According to HSE06, potassium manganese tin telluride (K₂MnSnTe₄) in I4̄2m has a computed band gap Eg of 1.5 eV. According to HSE06, cesium dysprosium sulfide (CsDyS₂) in P6₃/mmc (remark: 4f levels left out) has a computed band gap Eg of 3.1 eV. According to r2SCAN, MnPd₄Ag₃ intermetallic in I4/mmm has an ε1 at 633 nm of -3.9 and an imaginary relative permittivity (2nk) at 633 nm of 20. At the r2SCAN level, V3Cr2Al2 in R-3m shows a volume of 14 Å³ per atom. At the r2SCAN level, Ca₂Rh₂Al₃ intermetallic in C2/m shows an average atomic basin volume of calcium from Bader analysis of 14.5 Å³, an average atomic basin volume of rhodium from Bader analysis of 34.3 Å³ and an average atomic basin volume of aluminum from Bader analysis of 13.8 Å³. At the r2SCAN level, LaPtGeSi₂ in I4mm shows a 5d-projected local density of states at the Fermi level per eV per lanthanum atom of 0.19, a 4f-projected local density of states at the Fermi level per eV per lanthanum atom of 0.10, a 5d-projected local density of states at the Fermi level per eV per platinum atom of 0.12, a 4s-projected local density of states at the Fermi level per eV per germanium atom of 0.015, a 4p-projected local density of states at the Fermi level per eV per germanium atom of 0.19 and a 3p-projected local density of states at the Fermi level per eV per silicon atom of 0.18. According to r2SCAN, Yb₄As₂O in I4/mmm has an occupation n_5d per Yb atom of 1.4, a barycentre of the filled part of the Yb 5d band referenced to the Fermi energy of -4.60 eV, an occupation n_4f per Yb atom of 13.8, a barycentre of the filled part of the Yb 4f band referenced to the Fermi energy of -0.36 eV, an occupation n_4s per As atom of 1.3 and a barycentre of the filled part of the As 4s band referenced to the Fermi energy of -11.34 eV. According to r2SCAN+U, Ag2MnFe2(PO4)3 in C2/c has an average Ag Bader charge of 0.73 e, an average Mn Bader charge of 1.61 e, an average Fe Bader charge of 1.81 e, an average P Bader charge of 3.87 e and an average O Bader charge of -1.53 e.